Simulation summary

At the Boltzmann equation in r2SCAN level, MgZn2O3 in Imm2 shows a coherence fraction κC/(κP + κC) at 300 K from r2SCAN BTE calculations of 0.42 %, an anisotropy factor κ_lat(max)/κ_lat(min) at T = 300 K from the BTE with the r2SCAN meta-GGA of 1.37, a minimum principal component of κph(300 K) from the BTE at the r²SCAN level of 29.00 W/(m·K), an average relative linewidth ⟨Γ/ω⟩ at 300 K from the r2SCAN phonon Boltzmann equation of 0.97 % and a r2SCAN direction-averaged lattice thermal conductivity κL at 300 K of 33.7 W/(m·K).

According to r2SCAN, Fe₃Co₃Ga₂ in No. 47 has a net magnetic moment μ of 1.51 μB per atom.